DFT results

cubic Li3In (Pm-3m, No. 221) by SevenNet-0 (machine-learned potential) → K_0 24 GPa